Computed values

With rev-vdW-DF2//r2SCAN+rVV10, we obtain for the reaction O-[C2H6ClSi]* + MoCl5 → O-MoCl4* + [C2H6ClSi]Cl at a full inhibitor layer of dichlorodimethylsilane (bound by SiMe2Cl2 + H* → SiC2H6Cl* + HCl; 2.8 per nm²), less one molecule per cell, on non-crystalline SiO2 with 4.1 surface OH groups per square nanometer (A = 1.45 nm² per cell) (remark: not checked against measurements; one patch of a glass that a learned potential made; the slab has a lower form) a ΔE_rxn (separated reactants → adsorbed products) of 0.29 eV and a net reaction energy with reactants and products at infinite separation of 0.05 eV. With RPBE//rev-vdW-DF2, we obtain for the reaction Ru(CH2CHCHCH2)(PhEt)* → Ru(CH2CHCHCH)(PhEt)* + H* on Ru(0001) (PhEt: ethylbenzene) an activation energy (Ea) relative to the adsorbed reactant state of 0.84 eV and an apparent activation barrier, referenced to the gas-phase reactant of 0.44 eV. With optB88-vdW//PBE0-D3(BJ), we obtain for the gas-phase reaction Al(CH3O)(CH3)2 → AlH(CH3)2 + HCHO (remark: the same calculation in ωB97M-V missed its lab check on main-group barriers; the saddle lies below the separated products) a transition-state enthalpy relative to reactants at 298 K, one step of 173.4 kJ/mol. With a collision-limit estimate on PBE0-D3(BJ), we obtain for the gas-phase reaction SiMe(OMe)3 → SiMe(OMe)2 + OMe (remark: not checked against measurements) a common logarithm of an upper bound on the high-pressure-limit rate constant in s⁻¹ at 200 °C of -33.7, a common logarithm of an upper bound on the high-pressure-limit rate constant in s⁻¹ at 300 °C of -24.5 and a common logarithm of an upper bound on the high-pressure-limit rate constant in s⁻¹ at 400 °C of -18.0.